Computed values

Within MACE-MPA-0+D3(BJ) (machine-learned potential), Sc4AlN5 in R-3m (+3% biaxial strain in the (0001) plane) is found to have a volume per atom of 11.1 Å3/atom.